First-principles data

Q: What does an optimally tuned hybrid (PBE-based) give for the barium copper scandium sulfide BaCuScS3 (Cmcm, orthorhombic)?
A: The tuned short-range Hartree–Fock exchange fraction is 29.7 % and the Wannier spread Ω of the orbital used for tuning is 2.41 Å².